DFT (r2SCAN) predicts that Br diffusing interstitially in trimolybdenum silicide (Mo3Si) in Pm-3n (at the highest saddle for diffusion in three dimensions, Br next to 3 Mo and 2 Si) has a shortest Br-Mo distance of 2.30 Å, a shortest Br-Si distance of 2.49 Å, a distance of Br from the nearest ideal Mo site of 1.73 Å and a length of Br's hop of 1.44 Å.